Calculated properties

Calculations on MnGeN2 (Pna21) with r2SCAN meta-GGA yield a maximum altermagnetic spin splitting of 0.13 eV, an average altermagnetic spin splitting of 0.022 eV and an energy of the lowest non-altermagnetic order relative to the lowest altermagnetic order of 224.1 meV per magnetic atom.
Calculations on CrMn$_{2}$Cl$_{6}$ (P4$_{2}$/mnm) with r²SCAN+U yield a maximum altermagnetic spin splitting of 0.36 eV, an average altermagnetic spin splitting of 0.131 eV and an energy of the lowest non-altermagnetic order relative to the lowest altermagnetic order of 8.4 meV per magnetic atom.
With r2SCAN meta-GGA, we obtain for double perovskite RuTbSr$_{2}$O$_{6}$ a maximum altermagnetic spin splitting of 0.12 eV, an average altermagnetic spin splitting of 0.015 eV and an energy of the lowest non-altermagnetic order relative to the lowest altermagnetic order of 0.4 meV per magnetic atom.
Calculations on ZnCoSeS (I212121) with r2SCAN meta-GGA yield a maximum altermagnetic spin splitting of 0.19 eV, an average altermagnetic spin splitting of 0.058 eV and an energy of the lowest non-altermagnetic order relative to the lowest altermagnetic order of 15.8 meV per magnetic atom.
Calculations on CoICl (I212121) with r2SCAN meta-GGA yield a maximum altermagnetic spin splitting of 0.45 eV, an average altermagnetic spin splitting of 0.048 eV and an energy of the lowest non-altermagnetic order relative to the lowest altermagnetic order of 8.2 meV per magnetic atom.
Calculations on MnICl (Pmn2$_{1}$) with r²SCAN+U+rVV10 yield a maximum altermagnetic spin splitting of 0.27 eV, an average altermagnetic spin splitting of 0.036 eV and an energy of the lowest non-altermagnetic order relative to the lowest altermagnetic order of 9.3 meV per magnetic atom.
With r²SCAN+U+rVV10, we obtain for Cr$_{2}$Cs$_{2}$Cl$_{5}$F (C2) a maximum altermagnetic spin splitting of 0.24 eV, an average altermagnetic spin splitting of 0.065 eV and an energy of the lowest non-altermagnetic order relative to the lowest altermagnetic order of 5.9 meV per magnetic atom.
Calculations on LiMn2ScO4 (Cmmm) with r²SCAN+U yield a maximum altermagnetic spin splitting of 0.23 eV, an average altermagnetic spin splitting of 0.053 eV and an energy of the lowest non-altermagnetic order relative to the lowest altermagnetic order of 3.3 meV per magnetic atom.